Calculated properties

## a free-standing (111) film of 6 cation layers cut from polar orthorhombic (Pca21) Hf0.5Zr0.5O2, polar axis c, Hf and Zr in alternate planes, with 1 × (OH⁻ added on the positive face and H⁺ added on the negative face), doped with 1 Si for Hf per 45 Å² cell, dopants in the outermost cation layer at the polarization's negative face
r2SCAN+rVV10 results
remark: this method missed its lab check; includes a lasting rearrangement of the host
segregation energy from the film's middle (negative if favorable): -1.466 eV per Si